Calculated properties

At the r2SCAN+rVV10 level, an ordered Cd0.5Zn0.5Se(30-1) slab [Cm] (terminated by Se over Cd2Zn2Se3, from the bulk band edges) shows an IP of 5.89 eV. At the r2SCAN+rVV10 level, a TaCu3Te3Se(11-20) slab [R3m] (terminated by Te over half a plane of Cu and CuTaTeSe, from the bulk band edges) shows an IP of 4.48 eV. At the r2SCAN+U level, the (10-1) surface of Y2NiMnO6 [P21/c] (ending in O over O and O, from the bulk band edges) shows an IP of 6.03 eV. At the r2SCAN+U level, a Ti4SrO8(011) slab [P-1] (terminated by half a plane of O over half a plane of O and Ti, from the bulk band edges) shows an IP of 5.18 eV.